formula  symmetry  theory  magnetic energy difference ΔE = E_other − EFM (lowest-energy other order) [meV per magnetic atom]
Ba2Fe4OS5  P2_1  r2SCAN meta-GGA  -157